DFT results

Mo-Rh-Zn compound MoRh2Zn [P4/mmm] / DFT-r2SCAN / near-Fermi-level density of states (DOS, window half-width ≈ 0.4 eV) 0.568 states/eV per atom